When YNiAl₅ in No. 123 is calculated with GGA-PBEsol, the bulk resistivity at room temperature is 10.8 μΩ-cm.

We ran GGA-PBEsol on CaRuIrAs₂ in No. 119 and found that its formation energy from the elements is -0.62 eV per atom.

When 4H-elemental silver is calculated with GFN1-xTB (tight binding) (remark: without LO-TO splitting), the maximum zone-center phonon frequency (no LO-TO splitting) is 165 cm^-1.

When AuZn5 in P-62m (-1.5% biaxial strain in the (0001) plane, other dimensions held) is calculated with GGA-PBEsol, the N(E) within ~0.2 eV of EF is 0.184 states/eV per atom, the E(ε) − E(0) is 5.733 meV per atom and the average in-plane stress (σxx + σyy)/2 (tensile > 0) is -4.371 GPa.

We ran TM on HfTi2IrAu2Al3 in Amm2 and found that its cell volume per atom is 16.7 Å^3/atom.

When NiZrF₆ in No. 225 (+0.75% equibiaxial strain in (001)) is calculated with PBE0-1/3, the max. atomic spin moment ms is 1.841 Bohr magnetons, the E(ε) − E(0) is 1.281 meV per atom and the average in-plane stress (σxx + σyy)/2 (tensile > 0) is 1.671 GPa.

We ran PET-OMat-S (machine-learned potential) on Ta₃Mo₂WB₆ in No. 5 and found that its polycrystalline transverse sound velocity is 3.893 km s⁻¹ and its Debye temperature from elastic constants is 579.5 K.

We ran DD-RSH-CAM on Al5As4Sb in I-4m2 (+1% uniaxial strain along [001]) and found that its calculated bandgap is 1.84 eV.

We ran r²SCAN on BeCaSSe in No. 156 and found that its CBM effective mass is 0.31 m₀.

When CuAgPb₂N₂O₂ in No. 6 is calculated with PBEsol+D3(BJ), the N(E) within ~0.2 eV of EF is 0.206 states/eV per atom.

We ran PBEsol+DMFT on V₂Ir₃Ga in No. 123 and found that its largest lasting magnetic moment of any d shell in the paramagnetic regime is 0.315 Bohr magnetons, its maximum instantaneous local moment of a d shell is 1.859 Bohr magnetons and its quasiparticle mass enhancement is 1.253.

When MgHgO2 in Pmmn is calculated with MS-B86bl (remark: doubtful: it includes the strain energy of another functional's geometry), the formation energy from the elements is -1.25 eV per atom.